{"formula": "decomposition of surface-bound RuCl3 to RuCl2* and Cl* on Ru/Si-terminated CsCl-type RuSi (110)", "xc": "r²SCAN+rVV10//rev-vdW-DF2", "remark": "the same calculation in rev-vdW-DF2 missed its lab check; the saddle has no imaginary mode on a rigid slab", "activation barrier from the adsorbed reactant [eV]": 0.35}
{"formula": "elementary step CH3CH(CH3)NC(CH2)NCH(CH3)CH3* + * → CH3CH(CH3)NCCH2* + CH3CH(CH3)N* on Si-terminated NiSi2(111)", "xc": "optB88-vdW//rev-vdW-DF2", "remark": "the same calculation in rev-vdW-DF2 missed its lab check", "activation barrier from the adsorbed reactant [eV]": 0.93}